Computed values

| Compound | Space group | Theory | Result |
|---|---|---|---|
| AgV2O6 | P-1 | DFT-r2SCAN | electron mass (at 5° from [01−1]) 0.92 m_e; electron mass (at 26° from b) 4.0 m_e; electron mass (at 15° from a) 15 m_e |
| Ca2Gd2NiMnO8 | Cm | r2SCAN+U | electron mass (along b) 2.8 m_e; electron mass (along a) 3.6 m_e; electron mass (along c) 16 m_e |
| CsMn2GeCl8 | P-3 | r2SCAN+U+rVV10 | electron mass (in the ab plane) 1.2 m_e; electron mass (along c) 0.55 m_e |
| Ba2InGaSe5 | Cmc2_1 | r2SCAN+rVV10 | electron mass (along a) 0.18 m_e; electron mass (along c) 0.85 m_e; electron mass (along b) 4.5 m_e |
| C3H7ClFN | P2_1/c | r2SCAN+rVV10 | electron mass (at 16° from the normal to the bc plane) 1.0 m_e; electron mass (at 16° from c) 1.3 m_e; electron mass (along b) 4.1 m_e |
| GaNb4Te6Se2 | Imm2 | r2SCAN+rVV10 | electron mass (along b) 0.62 m_e; electron mass (along a) 0.74 m_e; electron mass (along c) 3.0 m_e |
| Tl2TbErSe4 | P2/m | r2SCAN+rVV10 | electron mass (at 4° from the normal to the ab plane) 2.0 m_e; electron mass (across that direction) 0.70 m_e |
| C28H34N8O8S2 | P-1 | r2SCAN+rVV10 | electron mass (at 2° from a) 7.6 m_e |